DFT results

Ba7TeSe5 (Cmcm), (130) surface, ending in BaTe (out of BaTeSe2) over 2 Ba, 2 Se (out of BaTeSe2) and 2 Ba; r2SCAN+rVV10; tensile surface stress averaged over directions 0.5 N/m